Calculated properties

[r2SCAN+rVV10 shifted to the HSE06 gap] AgCaSeBr (space group R-3m): calculated absorption onset relative to the band gap = 0.03 eV, photon energy hν at the 10 per micron onset of direct absorption = 3.95 eV, direct absorption coefficient at 589 nm = 0.00 per μm, ideal PCE at 0.5 μm absorber thickness (direct transitions only) = 9.4 %